Ti2Nb4Co7 [R3m], Ta substituting for Ti (15-fold site), 1 in 8 by r²SCAN → lattice constant a 4.845 Å, lattice constant c 26.14 Å, mean distance from the doped site to its 15 nearest neighbours 2.908 Å, change in volume per atom 0.205 %
monoclinic Sr2Ni2As2N [#12], Ge at the As position, substitution level 1/8 by r²SCAN → lattice constant a 11.63 Å, lattice constant b 3.973 Å, lattice constant c 7.062 Å, mean distance from the doped site to its 3 nearest neighbours 2.354 Å, change in volume per atom 0.126 %